Simulation summary

compound, symmetry, case, functional, remark, surface energy [J/m²]
Ni2Si (nickel silicide), "Pnma, #62", "(010) face, axes: 5.0 × 3.7 × 7.0 Å", r2SCAN+rVV10//rev-vdW-DF2, not checked against measurements, 2.53